Simulation summary

formula & method & remark & thermochemical threshold energy at 0 K [eV] \\
\hline
F atom elimination from WF$_4$Cl$_2$ upon gas-phase electron capture to leave the WF$_3$Cl$_2$⁻ anion & ωB97M-V//ωB97X-D3(BJ) & not checked against measurements & 1.14 \\
gas-phase dissociative electron attachment e⁻ + Co(allyl)(CO) → Co(allyl)⁻ + CO & CCSD(T)//ωB97X-D3(BJ) & not checked against measurements; a ground state's spin is unsure & 1.23 \\
gas-phase dissociative ionization e⁻ + Mo(allyl)(CO) → Mo(allyl) + CO⁺ + 2 e⁻ & ωB97M-V//ωB97X-D3(BJ) & not checked against measurements; a ground state's spin is unsure & 15.66 \\
the gas-phase ion-pair formation e⁻ + NBr2 → NBr⁺ + Br⁻ + e⁻ & ωB97M-V//ωB97X-D3(BJ) & not checked against measurements & 8.73 \\
GeHBr$_2$⁺ formation from gas-phase GeH$_2$Br$_2$ (e⁻ + GeH$_2$Br$_2$ → GeHBr$_2$⁺ + H + 2e⁻) & B2GP-PLYP-D3(BJ)//ωB97X-D3(BJ) & not checked against measurements & 11.15 \\
gas-phase dissociative ionization e⁻ + BMe2(OMe) → BMe(OMe)⁺ + CH3 + 2 e⁻ & CCSD(T)//ωB97X-D3(BJ) & not checked against measurements & 10.08 \\
the gas-phase dissociative electron attachment e⁻ + YCl3(C2H4) → YCl2(C2H4)⁻ + Cl & B2GP-PLYP-D3(BJ)//ωB97X-D3(BJ) & not checked against measurements & 3.09 \\
dissociative electron attachment to gas-phase Si(CF$_3$)Cl producing SiCl⁻ and CF$_3$ & CCSD(T)//ωB97X-D3(BJ) & not checked against measurements & 1.72 \\
gas-phase dissociative electron attachment e⁻ + ZnMe(OiPr) → Zn(OiPr) + CH3⁻ & B2GP-PLYP-D3(BJ)//ωB97X-D3(BJ) & not checked against measurements & 3.19 \\
gas-phase dissociative electron attachment e⁻ + Mo(EtCp)(CO)2 → Mo(CO)2⁻ + EtCp & ωB97M-V//ωB97X-D3(BJ) & not checked against measurements & 3.40 \\
gas-phase electron-impact dissociative ionization PdO(OH) + e⁻ → O⁺ + Pd(OH) + 2e⁻ & PBE0-D3(BJ)//ωB97X-D3(BJ) & not checked against measurements & 16.67 \\
dipolar dissociation (DD) channel e⁻ + WO(NH$_2$)$_2$ → O⁻ + [W(NH$_2$)$_2$]⁺ + e⁻ (gas phase) & B2GP-PLYP-D3(BJ)//ωB97X-D3(BJ) & not checked against measurements & 13.34 \\
gas-phase ion-pair formation e⁻ + Ti(NH2)3(NMe2) → Ti(NH2)3⁺ + NMe2⁻ + e⁻ & r2SCAN-D4//ωB97X-D3(BJ) & not checked against measurements & 8.97 \\
gas-phase dissociative ionization e⁻ + InH(NMe2)2 → InH(NMe2)⁺ + NMe2 + 2 e⁻ & ωB97M-V//ωB97X-D3(BJ) & not checked against measurements & 8.96 \\
gas-phase electron-impact dissociative ionization RuClBr$_2$ + e⁻ → Br⁺ + RuClBr + 2e⁻ & ωB97M-V//ωB97X-D3(BJ) & not checked against measurements & 13.46 \\
gas-phase dissociative ionization e⁻ + Hf(EtCp)(NMe2)2 → Hf(EtCp)(NMe2) + NMe2⁺ + 2 e⁻ & B2GP-PLYP-D3(BJ)//ωB97X-D3(BJ) & not checked against measurements; a ground state's spin is unsure; the ion is taken intact, though it has a lower isomer & 12.93 \\